Within DD-PBE0 on HSE06 geometries, La_Hf-H_i in monoclinic HfO2 (charge -1, spin 1/2, about C1 symmetry, nucleus: Hf with 7 O at 2.03 to 2.26 Å and 1 H at 2.37 Å, with the most spin) (remark: hardly checked against measurements for such a metal; this charge is never the stable one; the orbital term is left out, and may be large; the isotropic part lacks core polarization) is found to have an isotropic component of the ¹⁷⁷Hf hyperfine tensor of -17.3 MHz and a ¹⁷⁷Hf anisotropic hyperfine parameter b (A∥ = a + 2b) of 7.53 MHz. Within HSE06, a vacancy of Si in HfSiO4 in I41/amd (charge 0, spin 1, about C1 symmetry, nucleus: Hf with 8 O at 2.01 to 2.39 Å, 3.32 Å from the atom with the most spin) (remark: a lower, rearranged state exists; the state is in doubt; the isotropic part lacks core polarization) is found to have an isotropic component of the ¹⁷⁷Hf hyperfine tensor of 5.34 MHz and a ¹⁷⁷Hf anisotropic hyperfine parameter b (A∥ = a + 2b) of 1.45 MHz.